Computed values

| Formula | Symmetry | System | Method | Result |
|---|---|---|---|---|
| NbSn2PtTe8 | P2/m | - | DFT (LDA) | electronic density of states near the Fermi level (within about 0.4 eV) 0.598 states/eV per atom |
| Fe₅Co₂Ni₅ | C2/m | - | DFT-HSE06 | electronic density of states near the Fermi level (within about 0.4 eV) 0.284 states/eV per atom; spin polarisation near the Fermi level -30.34 %; largest local magnetic moment (spin contribution) 3.279 μB |
| ordered Ta₀.₇₅Nb₀.₂₅W₂ | P3m1 | - | GAM | electronic density of states near the Fermi level (within about 0.4 eV) 0.555 states/eV per atom |
| Rh₂NiZn₃ | P3̄m1 | Ga incorporated on the Zn sublattice (Ga_Zn) (next to 1 Ni, 7 Rh and 6 Zn), substituted fraction x = 1/18 | DFT (LDA) | electronic density of states near the Fermi level (within about 0.4 eV) 0.474 states/eV per atom |
| Mg₁₅Mn | P6̄m2 | Au incorporated on the Mg sublattice (Au_Mg) (site 2 of 5), substituted fraction x = 1/30 | DFT-PBEsol | electronic density of states near the Fermi level (within about 0.4 eV) 0.465 states/eV per atom; spin polarisation near the Fermi level -18.08 %; largest local magnetic moment (spin contribution) 3.837 μB |
| Zr₃N | R3̄c | neutral Zr vacancy (V_Zr), supercell of 32 atoms | HISS | electronic density of states near the Fermi level (within about 0.4 eV) 0.550 states/eV per atom |
| Zr6BiSb | Pm-3 | As substituting for Bi, 1 in 4 | r²SCAN-L | electronic density of states near the Fermi level (within about 0.4 eV) 1.278 states/eV per atom |
| Ca2MnBiO6 | C2/m | - | DFT-PBEsol | electronic density of states near the Fermi level (within about 0.4 eV) 0.219 states/eV per atom; spin polarisation near the Fermi level 18.48 %; largest local magnetic moment (spin contribution) 2.618 μB |
| WB | C2/c | Se substituting for B, 1 in 14 | N12 | electronic density of states near the Fermi level (within about 0.4 eV) 0.398 states/eV per atom |
| WFeIr₆ | P4/mmm | Pt incorporated on the Ir sublattice (Pt_Ir) (site 2 of 2), substituted fraction x = 1/24 | DFT-PBEsol | electronic density of states near the Fermi level (within about 0.4 eV) 0.699 states/eV per atom; total spin magnetic moment of the cell 0.000 μB; largest local magnetic moment (spin contribution) 2.973 μB |
| Ta₃W₃Mo | R3m | neutral Ta vacancy (V_Ta) (next to 2 Ta and 6 W), supercell of 28 atoms | DFT-r2SCAN | electronic density of states near the Fermi level (within about 0.4 eV) 0.655 states/eV per atom |
| LaMo₂Si₂C | P4/mmm | N incorporated on the C sublattice (N_C), dopant: N, 12.5% | DFT-PBEsol | electronic density of states near the Fermi level (within about 0.4 eV) 0.520 states/eV per atom |